Computed values

According to transition-state theory on r2SCAN+rVV10, the reaction WF6 → WF6* (between the inhibitors) at a full inhibitor layer of butanethiol (bound by BuSH → C4H9S* + ½ H2; 5.6 per nm²), less one molecule per cell, on clean TiN (100) facet (1.78 nm² cell, gas at 10 Pa) (remark: not checked against measurements; from a constrained structure, not a true saddle; the inhibitors move aside, over an unknown barrier; the product can fall back, so it assumes a further step that takes 1 s; the reference layer relaxed to a lower form; the top may be a constrained point on the way into the layer; with estimated vibrations) has a log10 of the site-normalised net rate (s⁻¹) at 250 °C, parallel reactions not considered of 3.4, a log10 of the site-normalised net rate (s⁻¹) at 400 °C, parallel reactions not considered of 0.4 and a log10 of the site-normalised net rate (s⁻¹) at 550 °C, parallel reactions not considered of -2.2.
According to transition-state theory on r2SCAN+rVV10, the reaction Ta(NtBu)(NMe2)3 → Ta(NtBu)(NMe2)2* + NMe2* (Ta(NtBu)(NMe2)3 = (tert-butylimido)tris(dimethylamido)tantalum) at a full inhibitor layer of aniline (bound by aniline → C6H6N* + ½ H2; 2.0 per nm²), less one molecule per cell, on W(110) (clean surface) (1.48 nm² cell, gas at 10 Pa) (remark: not checked against measurements; an unconfirmed saddle; the product can fall back, so it assumes a further step that takes 1 s; with estimated vibrations) has a log10 of the site-normalised net rate (s⁻¹) at 150 °C, parallel reactions not considered of -1.1, a log10 of the site-normalised net rate (s⁻¹) at 250 °C, parallel reactions not considered of -0.7 and a log10 of the site-normalised net rate (s⁻¹) at 350 °C, parallel reactions not considered of -0.5.
According to transition-state theory on ωB97M-V//r2SCAN+rVV10, the reaction HfCl4 → HfCl3* + Cl* at a full inhibitor layer of 2,2,6,6-tetramethyl-3,5-heptanedione (enol) (bound by Hthd + OH* → C11H19O2* + H2O; 1.7 per nm²), less one molecule per cell, on a-HfO2 slab with 6.7 surface OH per nm² (1.19 nm² cell, gas at 10 Pa) (remark: not checked against measurements; one patch of a glass that a learned potential made; the product can fall back, so it assumes a further step that takes 1 s; with estimated vibrations) has a log10 of the site-normalised net rate (s⁻¹) at 150 °C, parallel reactions not considered of 1.8, a log10 of the site-normalised net rate (s⁻¹) at 250 °C, parallel reactions not considered of 1.6 and a log10 of the site-normalised net rate (s⁻¹) at 350 °C, parallel reactions not considered of 1.5.
At the transition-state theory on r2SCAN+rVV10 level, the reaction Mo(cht)(CO)2* + H2 → Mo(cht)(CO)2(H2) (which leaves the surface) on amorphous Si3N4 with 4.3 NH2 and 4.3 NH per nm², carrying the product of Mo(cht)(CO)3 → Mo(cht)(CO)2* + CO (1.16 nm² cell, gas at 10 Pa) (remark: not checked against measurements; a lower path may exist; its edge-sharing tetrahedra may be unusually reactive; one patch of a glass that a learned potential made; the slab has a lower form) shows a log10 of the site-normalised net rate (s⁻¹) at 150 °C, parallel reactions not considered of -8.0, a log10 of the site-normalised net rate (s⁻¹) at 250 °C, parallel reactions not considered of -5.7, a log10 of the site-normalised net rate (s⁻¹) at 350 °C, parallel reactions not considered of -4.2 and a log10 of the site-normalised net rate (s⁻¹) at 450 °C, parallel reactions not considered of -3.0.
According to transition-state theory on optB88-vdW//r2SCAN+rVV10, the reaction O-H* + MoO2Cl2 → O-MoO2Cl* + HCl at a full inhibitor layer of pivalic acid (bound by tBuCOOH + OH* → C5H9O2* + H2O; 3.6 per nm²) on a-Al2O3 slab with 7.2 surface OH per nm² (1.11 nm² cell, gas at 10 Pa) (remark: not checked against measurements; a higher saddle may lie on the way; from a constrained structure, not a true saddle; one patch of a glass that a learned potential made; other bonds change too; the slab has a lower form; the true top may be higher; with estimated vibrations) has a log10 of the site-normalised net rate (s⁻¹) at 250 °C, parallel reactions not considered of -23.4, a log10 of the site-normalised net rate (s⁻¹) at 400 °C, parallel reactions not considered of -18.2 and a log10 of the site-normalised net rate (s⁻¹) at 550 °C, parallel reactions not considered of -14.9.
According to transition-state theory on rev-vdW-DF2//r2SCAN+rVV10, the reaction O-H* + Ru(tmm)(CO)3 → O-Ru(CO)3(tmm·H)* (Ru(tmm)(CO)3 = tricarbonyl(trimethylenemethane)ruthenium) on dried a-SiO2 with strained, exposed Si sites and 1.4 free OH/nm² (1.45 nm² cell, gas at 10 Pa) (remark: this method missed its lab check on sticking probabilities; a lower path may exist; one patch of a glass that a learned potential made; the product can fall back, so it assumes a further step that takes 1 s; the saddle covers only part of the step; the saddle may be that of another motion; the slab has a lower form) has a log10 of the site-normalised net rate (s⁻¹) at 150 °C, parallel reactions not considered of -6.4, a log10 of the site-normalised net rate (s⁻¹) at 250 °C, parallel reactions not considered of -7.8, a log10 of the site-normalised net rate (s⁻¹) at 350 °C, parallel reactions not considered of -8.8 and a log10 of the site-normalised net rate (s⁻¹) at 450 °C, parallel reactions not considered of -9.4.
According to transition-state theory on optB88-vdW//r2SCAN+rVV10, the reaction CH3O3S* → CH3* + O3S* at a full inhibitor layer of methanesulfonic acid (bound by MeSO3H → CH3SO3* + ½ H2; 5.7 per nm²) on Ru(0001) (clean surface) (1.57 nm² cell) (remark: r2SCAN+rVV10 missed its lab check on layers' densities and losses; a product that is written as adsorbed lies loose; faster ways of decomposing weren't searched; the product can fall back, so it assumes a further step that takes 1 s; the products may lie far above their lowest places) has a log10 of the site-normalised net rate (s⁻¹) at 150 °C, parallel reactions not considered of -11.5, a log10 of the site-normalised net rate (s⁻¹) at 250 °C, parallel reactions not considered of -9.3, a log10 of the site-normalised net rate (s⁻¹) at 350 °C, parallel reactions not considered of -7.8 and a log10 of the site-normalised net rate (s⁻¹) at 450 °C, parallel reactions not considered of -6.7.
At the transition-state theory on optB88-vdW//r2SCAN+rVV10 level, the reaction Ru(tmm)(CO)3 → C7H5O3Ru* + H* (by C-H scission; Ru(tmm)(CO)3 = tricarbonyl(trimethylenemethane)ruthenium) on Co(0001) (clean surface) (0.84 nm² cell, gas at 10 Pa) (remark: r2SCAN+rVV10 missed its lab check on sticking probabilities; assumes that the H is carried off; the adsorbed molecule has a nearly broken bond; with estimated vibrations) shows a log10 of the site-normalised net rate (s⁻¹) at 150 °C, parallel reactions not considered of 4.2, a log10 of the site-normalised net rate (s⁻¹) at 250 °C, parallel reactions not considered of 4.2, a log10 of the site-normalised net rate (s⁻¹) at 350 °C, parallel reactions not considered of 4.1 and a log10 of the site-normalised net rate (s⁻¹) at 450 °C, parallel reactions not considered of 4.1.
At the transition-state theory on rev-vdW-DF2//r2SCAN+rVV10 level, the reaction HfI4 → HfI3* + I* (opening one of the surface's Si-Si bonds) on H-capped silicon (100)-(2×1) surface, one H on each atom of the dimers (1.18 nm² cell, gas at 10 Pa) (remark: this method missed its lab check on sticking probabilities; a lower path may exist; the product can fall back, so it assumes a further step that takes 1 s; with estimated vibrations) shows a log10 of the site-normalised net rate (s⁻¹) at 150 °C, parallel reactions not considered of -34.1, a log10 of the site-normalised net rate (s⁻¹) at 250 °C, parallel reactions not considered of -30.4, a log10 of the site-normalised net rate (s⁻¹) at 350 °C, parallel reactions not considered of -27.9 and a log10 of the site-normalised net rate (s⁻¹) at 450 °C, parallel reactions not considered of -26.0.
According to transition-state theory on optB88-vdW//r2SCAN+rVV10, the reaction Ta(NMe2)5 → Ta(NMe2)4* + NMe2* (Ta(NMe2)5 = pentakis(dimethylamido)tantalum) at a full inhibitor layer of butanethiol (bound by BuSH → C4H9S* + ½ H2; 6.1 per nm²) on bare Cu(111) (1.48 nm² cell, gas at 10 Pa) (remark: not checked against measurements; a higher saddle may lie on the way; a product has no bond to the surface, and might desorb; a surface atom is drawn up, over an unknown barrier; from a constrained structure, not a true saddle; the product can fall back, so it assumes a further step that takes 1 s; with estimated vibrations) has a log10 of the site-normalised net rate (s⁻¹) at 150 °C, parallel reactions not considered of -35.7, a log10 of the site-normalised net rate (s⁻¹) at 250 °C, parallel reactions not considered of -31.8 and a log10 of the site-normalised net rate (s⁻¹) at 350 °C, parallel reactions not considered of -29.1.